First-principles data

Compound, Space group, Case, Method, Nearest-neighbor distance averaged over all atoms [Å], Slab thickness between the outermost nuclei [Å], Minimum distance between any two atoms [Å]
HfPdNi, I4mm, "(110) surface, 4.6 Å film", DFT-r2SCAN, 2.467, 2.356, 2.425
BaVN₃, #63, "(100) facet, 8.5 Å slab", DFT-PBEsol, 1.781, 6.642, 1.246
Cs₂KCrBr₆, #225, "(110) facet, 11.8 Å slab", DFT-HSE06, 2.831, 11.39, 2.464
ZrTiNi₂Ge₂, #160, "(112̄0) facet, 8.1 Å slab", DFT-r2SCAN, 2.396, 6.189, 2.344
Co₃Si, #63, "(001) facet, 10.9 Å slab", DFT-r2SCAN, 2.347, 9.374, 2.303
Zr6GeBi2, P-62m, "(10-10) surface, 13.2 Å film", DFT-r2SCAN, 2.848, 11.32, 2.718
In₂Te₃ (diindium tritelluride), #167, "(0001) facet, 6.7 Å slab", DFT-r2SCAN, 2.800, 3.678, 2.746
BaScTe3, C2/m, "(110) surface, 11.0 Å film", DFT-PBEsol, 2.918, 9.090, 2.765